DFT results

* Cs2Sb2STe2Se (P1, no. 1): DFT-PBEsol hole mass (harmonic mean over directions) 1.045 m_e, shear modulus (Hill average) 3.91 GPa, Young's modulus (Hill average) 10.33 GPa, Poisson's ratio (Hill average) 0.320, longitudinal speed of sound in a polycrystal 1.817 km/s
* LiAu2SbS4 (I-4): DFT (LDA) lowest optical phonon at the zone centre (negative if imaginary) -36.40 cm⁻¹